Computed values

InGeSb (space group P63mc) by HSE06 hybrid DFT -> density of states N(E) averaged over approximately E_F ± 0.2 eV 0.355 states/eV per atom
Al4HfIr5 (space group P4/mmm), +2.25% uniaxial deformation along [001] by DFT (PBEsol) -> density of states N(E) averaged over approximately E_F ± 0.2 eV 0.216 states/eV per atom, E_strain 5.498 meV/atom, σ_uniaxial (tensile > 0) 5.648 GPa
AlCu7 (space group P2/m) by BEEF-vdW -> density of states N(E) averaged over approximately E_F ± 0.2 eV 0.275 states/eV per atom
S2Se2Te2Zr3 (space group P-3m1), (0001)-plane biaxial strain: +2%, cell clamped out of plane by rev-vdW-DF2 -> density of states N(E) averaged over approximately E_F ± 0.2 eV 0.201 states/eV per atom, E_strain 7.792 meV/atom, half-trace of the in-plane stress tensor (compression negative) 2.312 GPa
CHf2 (space group P-3m1) by WC -> density of states N(E) averaged over approximately E_F ± 0.2 eV 0.680 states/eV per atom, mean carrier speed at the Fermi energy 3.305 10⁵ m/s
Ni3Rh5 (space group I-4m2), at the lattice parameters of Co5Ni3 by DFT (PBEsol) -> density of states N(E) averaged over approximately E_F ± 0.2 eV 1.550 states/eV per atom
Ag2Au3Pd4 (space group Immm) by v2-sregTM -> density of states N(E) averaged over approximately E_F ± 0.2 eV 0.510 states/eV per atom
AlIr5 (space group P4/mmm) by DFT (PBEsol) -> density of states N(E) averaged over approximately E_F ± 0.2 eV 1.166 states/eV per atom
Pt3PdNi4 (space group Pmm2) by r2SCAN meta-GGA -> density of states N(E) averaged over approximately E_F ± 0.2 eV 1.086 states/eV per atom, DOS spin polarization near E_F -63.05 %, largest local spin magnetic moment μ_spin 0.967 Bohr magnetons
Pb3Si2Sn5 (space group Imm2) by r2SCAN meta-GGA -> density of states N(E) averaged over approximately E_F ± 0.2 eV 0.119 states/eV per atom
Cl6CuNiRb2 (space group P-3m1) by r2SCAN meta-GGA -> density of states N(E) averaged over approximately E_F ± 0.2 eV 0.471 states/eV per atom, largest local spin magnetic moment μ_spin 1.577 Bohr magnetons
Mg2Ni2Si3 (space group C2/m), under 2 GPa by GAM -> density of states N(E) averaged over approximately E_F ± 0.2 eV 0.279 states/eV per atom